ordered Hf0.25Zr0.5Ti0.25O2 in No. 82 by WC (remark: doubtful: it includes the strain energy of another functional's geometry) → energy of mixing from HfZr3O8 and HfTi3O8 in the I-42m structure -19.31 meV/atom